Calculated properties

[HSE06-D3(BJ)//r2SCAN+rVV10] hydroxylated α-cristobalite SiO2(101) (4.9 OH/nm², single silanols), etch step (*CH2)(*O)2SiF + HF(g) + HF(g) → (*CH2)(*O)SiF2 + *OH + HF(g) (HF breaking the Si-O back bond, with a second HF as the proton's relay; CH2 in place of one of the site's O neighbours), 1.63 nm² cell (remark: not checked against measurements; a better way to the gas may need less): desorption energy of the gas-phase product = 0.51 eV
[ωB97M-V//r2SCAN+rVV10 with a CCSD(T) cluster correction] H-covered Si(001)-2×1, with its top three layers of Ge, reaction H* + H* → H2(g) (recombinative desorption; both atoms leave one Ge atom) with both atoms from the first of two neighbouring top atoms that aren't dimerised (GeH-H and GeH-H), 2.36 nm² cell (remark: not checked against measurements; includes a rearrangement after desorption): desorption energy of the gaseous product = -0.20 eV
[r2SCAN+rVV10] Si(100)-(2×1), with one H on each dimer atom, reaction Si-H* + Ir(acac)3 → Si-Ir(acac)2* + Hacac (ligand exchange on a hydrogen-ended surface), 1.18 nm² cell (remark: not checked against measurements): desorption energy of the gaseous product = 0.99 eV
[rev-vdW-DF2//r2SCAN+rVV10] Mo(110) + 3.6 Cl nm⁻² (terrace), etch step *MoOCl3 + *Cl → MoOCl4(g) (the Mo is an adatom, and takes Cl from the terrace), 1.12 nm² cell (remark: not checked against measurements): product desorption energy, starting from its lowest-energy adsorption mode found = 6.03 eV
[RPBE//r2SCAN+rVV10] fluorinated monoclinic HfO2(-111), with 18.3 F per nm², ligand transfer F* + SiCl2(CH3)2 → Cl* + SiFCl(CH3)2, which hands Cl to a top Hf atom (originally bonded to 5 F and 3 O), 1.31 nm² cell (remark: not checked against measurements; includes a rearrangement after desorption; the ligand ends on another atom; the starting site has a lower form; the surface is metastable, as it has a lower form): product desorption energy = -1.99 eV